Simulation summary

- hydroxylated monoclinic HfO2(-111) surface (2.3 terminal OH/nm², 2.3 bridging OH/nm²), surface O atom (bonded to 3 Hf, and to Ru of the adsorbate; 1.6 Å below the adsorbate-free surface's top heavy atom) beside the adsorbed product of the step O-H* + Ru(EtCp)(dmpd) → O-Ru(EtCp)* + Hdmpd (dmpd = 2,4-dimethylpentadienyl), adsorption density 0.76 nm⁻²: r2SCAN+rVV10 (remark: the product may have lower forms) shortest O–Hf bond length 2.11 Å, distance from O to its farthest bonded Hf neighbor 2.16 Å, bond length between surface O and adsorbate Ru 2.26 Å
- In-Ga-Zn oxide (amorphous, 10:1:1 metal atomic ratio), In atom (bonded to 5 O at 2.05 to 2.20 Å), quenched sample no. 1, free of defects: r2SCAN (remark: such values missed their lab check, which had only other elements; a learned potential made the glass) ¹¹⁵In C_Q -166 MHz, η_Q 0.74
- sinoite (disilicon dinitride oxide), N-site vacancy next to a B atom occupying a Si lattice site (VN–BSi), charge 0, atom: N with 1 B at 1.46 Å and 2 Si at 1.74 Å, 1.5 Å from the defect: r2SCAN N Bader charge q (ground state) -2.26 e, shift in the QTAIM atomic charge of N from its value in the defect-free crystal 0.05 e
- 4H-silicon carbide, O interstitial defect next to a F atom occupying a C lattice site (O_i–F_C), ground-state structure at each charge state q: r2SCAN (remark: not checked against measurements) relaxation volume in charge state +1 with the Fermi level at the valence band maximum 9.7 Å3, relaxation volume at charge +1, Fermi level at the bottom of the conduction band 10.1 Å3, change in formation energy per unit tensile biaxial strain in the (001) plane for charge state +1 with the Fermi level at the valence band maximum -270 meV/%, dE_f/dε for uniaxial stress ∥ [100] (ε > 0 in tension, q = +1, E_F = E_VBM, min. over orientations) -157 meV/%, formation energy change per unit tensile strain under [100] uniaxial stress, highest value over orientations, q = +1, E_F at the valence band maximum -9 meV/%
- dysprosium-doped wurtzite GaN (8.33% of cation sites), zero pressure, one Ga44Dy4N48 SQS: PBEsol (remark: the same calculation in r2SCAN+rVV10 missed its lab check) in-plane optical dielectric constant (perpendicular to c) 6.10, ε∞ (E ∥ c) 6.27
- the reaction SiF2I* → SiFI* + F* on Si/Ti-terminated C54-TiSi2(131) (axes a < b < c): harmonic transition-state theory on rev-vdW-DF2 (remark: this method missed its lab check on barriers) log10 of the forward rate constant in s⁻¹ at 200 °C 5.8, log10 of the forward rate constant in s⁻¹ at 300 °C 7.0, log10 of the forward rate constant in s⁻¹ at 400 °C 7.8, log10 k_b (s⁻¹ per site, unit coverages) at 300 °C 2.2
- gallium nitride (GaN), N-site vacancy next to a Fe atom occupying a Ga lattice site (VN–FeGa), charge +2, spin 2, about Cs symmetry, nucleus: Ga with 4 N at 1.94 to 1.96 Å, 3.2 Å from the atom with the most spin, mean of 2 alike: r2SCAN on HSE06 geometries (remark: the sign means little, as η is near 1) ⁶⁹Ga quadrupolar coupling constant C_Q 5.14 MHz
- a-Si3N4 with 4.3 NH2/nm² and 4.3 NH/nm², reaction N-H* + Hf(MeCp)2Me(OMe) → N-Hf(MeCp)2(OMe)* + CH4 (Hf(MeCp)2Me(OMe) = methoxo(methyl)bis(methylcyclopentadienyl)hafnium) at a full inhibitor layer of acetylacetone (enol) (bound by Hacac + NH2* → C5H7O2* + NH3; 3.4 per nm²), less one molecule per cell,, 1.16 nm² supercell, gas pressure 10 Pa: transition-state theory on rev-vdW-DF2//r2SCAN+rVV10 (remark: not checked against measurements; an unconfirmed saddle; its edge-sharing tetrahedra may be unusually reactive; one patch of a glass that a learned potential made; the slab has a lower form; with estimated vibrations) Arrhenius activation energy for reaction from the adsorbed state (250 °C) 2.12 eV, log10 of the surface reaction rate constant relative to the adsorbed state, k in s⁻¹, T = 250 °C -10.2, log10 of the back-reaction rate constant in s⁻¹ at 250 °C 4.1, log10 of the fraction of impinging molecules that react at 250 °C -22.3
- clean TiN(100) slab, surface Ti atom (bonded to 5 N, and to C of the adsorbate; 0.2 Å above the adsorbate-free surface's top heavy atom) beside intact adsorbed tricarbonyl(1,3-cyclohexadiene)ruthenium, adsorption density 0.86 nm⁻²: PBEsol ΔSCF on r2SCAN+rVV10 geometries (remark: its lab check passed, but had no case like this) Ti 2p3/2 binding energy shift relative to the substrate peak -0.01 eV
- Pd5InSe (P4/mmm, No. 123), r2SCAN-relaxed structure: HSE06 + Boltzmann transport with a constant mean free path (remark: not checked against measurements) relative resistivity change in a transverse magnetic field (orbital effect, averaged over three axes, B times mean free path of 100 T nm) 1.3 %, relative resistivity change in a transverse magnetic field (orbital effect, averaged over three axes, B times mean free path of 1000 T nm) 38 %, longitudinal orbital MR (three-axis average, field × mean free path = 100 T nm) 0.40 %, longitudinal orbital MR (three-axis average, field × mean free path = 1000 T nm) 12 %
- Co at the Σ11 (113)[1-10] symmetric tilt grain boundary in fcc Ir, substituting for Ir, 8.16 solute atoms per nm²: r2SCAN + Landauer transport (remark: this method missed its lab check on pure metals' clean boundaries; what a magnetic solute adds depends strongly on the functional; may not be converged) additional specific resistance due to the solute 0.213 fΩ m², resistance-area product 0.497 fΩ m², average reflection probability R 50.3 %, Landauer–Büttiker conductance per unit area 1.012 ×10¹⁵ S/m²
- one H2 molecule on free-standing pristine monolayer 1T-PtSe2: RPBE-D3(0) on r2SCAN+rVV10 geometries (remark: r2SCAN+rVV10 missed its lab check on the few such cases measured) physisorption energy (negative if bound) -0.050 eV
- dehydrated a-SiO2 (strained, exposed Si sites, 1.4 free OH nm⁻²), F atom (bonded to Si of the surface) of reacted WF6 (split into F5W (on O) and F (on Si)), adsorption density 0.69 nm⁻²: HSE06 ΔSCF on r2SCAN+rVV10 geometries (remark: its lab check passed, but had no case like this; one small patch, and a learned potential made the glass; the surface is metastable, as it has a lower form; other products may be lower) F 1s binding energy (referenced to the vacuum level of the adsorbate-free surface, calibrated to one measured line) 692.60 eV
- pristine Cu(111) compared to a-SiO2 with a surface OH density of 4.1 per nm², initial uptake of isopropoxodimethylaluminium after the inhibitor butanethiol (100 Pa; a full layer wherever it stays), P_prec = 10 Pa: transition-state theory on r2SCAN+rVV10 (no better than guessing on published processes) (remark: this method missed its lab check on sticking probabilities; first steps on ideal surfaces, not a film's selectivity; one patch of a glass that a learned potential made; the reference surface relaxed to a lower form; the slab has a lower form; this approach missed its lab check on selectivity; uptake on Cu(111) is rough; uptake on SiO2 may be too high) log10 of the Cu(111)/SiO2 uptake rate ratio at 150 °C -37.8, log10 of the Cu(111)/SiO2 uptake rate ratio at 250 °C -31.7
- reaction Ru(acac)3(g) + 12 O2(g) → Ru(s) + 15 CO2(g) + 21/2 H2(g), acac: acetylacetonate: r2SCAN+rVV10//rev-vdW-DF2 (remark: this method missed its lab check, putting depositions too far uphill) electronic energy of reaction -43.67 eV, ΔG at 200 °C with each gas at 1 bar -52.59 eV, ΔG at 300 °C with each gas at 1 bar -54.07 eV, ΔG at 400 °C with each gas at 1 bar -55.59 eV
- the gas-phase reaction MgCp(iPr) → MgCp + iPr: a collision-limit estimate on ωB97M-V//PBE0-D3(BJ) (remark: not checked against measurements) maximum possible log10 k∞ at 200 °C, k∞ in s⁻¹ -6.9, maximum possible log10 k∞ at 300 °C, k∞ in s⁻¹ -2.5, maximum possible log10 k∞ at 400 °C, k∞ in s⁻¹ 0.6
- gas-phase ion-pair formation e⁻ + Zr(CH2SiMe3)Cl3 → Zr(CH2SiMe3)Cl2⁺ (rearranged) + Cl⁻ + e⁻: B2GP-PLYP-D3(BJ)//ωB97X-D3(BJ) (remark: not checked against measurements) thermochemical threshold at 0 K 7.51 eV
- MgO in the rock-salt structure with Be occupying 1 of the 16 Mg sites in the cell, (111) film at -1% biaxial strain, space group Cm, pseudocubic axes a ≤ b ≤ c, single domain at 0 K and fixed strain: LDA (remark: the same calculation in r2SCAN+rVV10 missed its lab check; r2SCAN+rVV10 misses the rise in permittivity seen in real (Be,Mg)O films) lowest principal value of the static dielectric constant κ 9.36, middle eigenvalue of ε_static 9.51, static relative permittivity ε_r (maximum principal value) 10.4
- bixbyite indium(III) oxide, Ga atom occupying an In lattice site (GaIn), charge +1, spin 1/2, on the In site with 6 O at a mean 2.18 Å, about C1 symmetry, nucleus: O with 4 In at 2.12 to 2.32 Å, 2.69 Å from the atom with the most spin: DD-PBE0 on HSE06 geometries ¹⁷O hyperfine coupling (A_xx + A_yy + A_zz)/3 -14.6 MHz, ¹⁷O dipolar hyperfine coupling T (A∥ = a_iso + 2T) -22.2 MHz, ¹⁷O quadrupolar coupling constant C_Q -2.35 MHz, atomic spin population (Voronoi partitioning) 0.128 electrons
- 180° domain wall on the (21-30) plane in wurtzite AgI, IDB* with kinks 2.5 u.c. apart, migration step = shift of the existing kinks, +3% biaxial strain ⊥ c: LDA on r2SCAN+rVV10 geometries (remark: not checked against measurements) E_DW 27.8 mJ/m², ΔE‡ for a one-step displacement of the whole domain wall, per wall area 27.7 mJ/m²
- single water molecule incorporated molecularly or as two hydroxyl groups in amorphous indium gallium zinc oxide (In:Ga:Zn = 2:1:2), at a site beside a void where it rests at charge 0 as two hydroxyls, with O bonded to Zn at 1.90 Å, In at 2.18 Å, and O bonded to Zn at 2.06 Å, Zn at 2.16 Å, Zn at 2.22 Å, Fermi level at the conduction band minimum, against water vapour: HSE06 (remark: a learned potential made the glass; not checked against measurements, and a related check on crystals missed; without dispersion; one site in one model; includes a lasting rearrangement of the glass) formation energy at charge 0 -0.49 eV
- Sc(CH3CH(CH2)CH3)Cl2 adsorbed on Al/Sc-terminated Al3Sc(111): rev-vdW-DF2 (remark: this method missed its lab check) formation energy (reference phases: Sc(s), CH4(g), HCl(g), H2(g)) -2.98 eV
- gaseous AlH(NMe3), name: hydrido(trimethylamine)aluminium: ωB97M-V without VV10//ωB97X-D3(BJ) (remark: not checked against measurements) mean static electronic polarisability 14.9 Å3
- polar orthorhombic (Pca21) ZrO2 with Ge on 6.25% of the cation sites, epitaxial constraint: polar phase (001), biaxial strain +1%, orientation of lowest energy for this phase, 1 SQS, Zr30Ge2O64: HSE06 on r2SCAN+rVV10 geometries (remark: not checked against measurements) theoretical energy band gap (counting any defect levels) 5.5 eV
- bare Mo(110) surface, C atom (in C6H14N; bonded to H, N and 2 C; one of 2 alike) of the adsorbed product of the step SiH3(NiPr2) → SiH3* + NiPr2*, adsorption density 0.89 nm⁻²: r2SCAN ΔSCF on r2SCAN+rVV10 geometries (remark: its lab check passed, but had no case like this; the product may have lower forms) carbon 1s electron binding energy below the Fermi level after calibration against a single experimental peak 285.65 eV
- Rh2Si-terminated MnP-type RhSi(101) / 7 atomic planes of N-terminated rock-salt TiN(111) / Rh2Si-terminated MnP-type RhSi(101) junction, bottom-to-top order, 4:14:4 commensurate interface supercell (surface cells per layer), max. strain 3.8%, layer-to-layer twist of close-packed rows 8°, then 8°, top and bottom electrodes aligned: r2SCAN (remark: an idealized interface; a lower structure may exist) interlayer distance between TiN and the upper RhSi 1.80 Å, min. N-Si interatomic distance, TiN/RhSi (top interface) 1.73 Å, min. N-Rh interatomic distance, TiN/RhSi (top interface) 1.97 Å, min. Ti-Si interatomic distance, TiN/RhSi (top interface) 2.73 Å, min. Ti-Rh interatomic distance, TiN/RhSi (top interface) 2.91 Å
- reaction 3 IrCp(CO)2(g) + 5 SiH4(g) → Ir3Si5(s) + 3 CpH(g) + 6 CO(g) + 17/2 H2(g): ωB97M(2) with measured sublimation enthalpies and rev-vdW-DF2's formation energy of the solid (remark: the same calculation in ωB97M-V missed its lab check) ΔH(298 K) of reaction -1.04 eV
- HfO2 (polar orthorhombic, Pca2_1) co-doped with Al on 12.5% and Ce on 6.25% of cation sites, with charge-compensating vacancies on 3.12% of the O sublattice, zero stress, single Hf26Al4Ce2O62 SQS, single domain, axis 1 ∥ long axis, axis 3 ∥ P (fluorite reference): PBEsol (remark: not checked against measurements) stiffness matrix element C11 315 GPa, stiffness matrix element C22 342 GPa, stiffness matrix element C33 336 GPa, stiffness matrix element C23 113 GPa, stiffness matrix element C13 96 GPa, stiffness matrix element C12 123 GPa
- hydrogen interstitial near the heterointerface of an amorphous HfO2 film on amorphous InGaZn4O7, host a-InGaZn4O7, depth from interface 2: 1.6 Å, bonded neighbors: 1 O at q = +1, 1 Hf and 2 Zn at q = -1: HISS (remark: one site in one model; one charge is only metastable; its depth differs with its charge; the same calculation in HSE06 missed its lab check) ε(+1/-1) − E_VBM, a-InGaZn4O7 4.32 eV
- polar Pca2₁ ZrO2 containing Ca on 3.12% of cation sites together with compensating O-site vacancies on 1.56% of O sites, (111) film biaxially strained by +1%, one Zr31CaO63 SQS, P reversal in 32 f.u., lowest path found, path unconstrained: HSE06 on r2SCAN+rVV10 geometries theoretical energy band gap (at the transition state) 5.4 eV
- gas-phase reaction RuCp2 → Ru(cyclo[CCHCHCHCH])Cp + H: a collision-limit estimate on PBE0-D3(BJ) with Lindemann falloff (remark: not checked against measurements) log10 of the upper-bound first-order rate constant (s⁻¹) at 300 °C under 100 Pa of N2 -24.4
- reaction cyclo[CH2CH2CH2CH2CH2CH2]* → cyclo[CH2CH2CH2CH2CH2CH]* + H* on Si-terminated TiSi(210) (axes b < c < a): harmonic transition-state theory on r2SCAN+rVV10//rev-vdW-DF2 (remark: the same calculation in rev-vdW-DF2 missed its lab check on barriers) log10 of the forward rate constant in s⁻¹ at 200 °C 1.3, log10 of the forward rate constant in s⁻¹ at 300 °C 3.2, log10 of the forward rate constant in s⁻¹ at 400 °C 4.6, log10 k_b (s⁻¹ per site, unit coverages) at 300 °C 7.0, log10 of the reactive sticking coefficient at 300 °C -7.2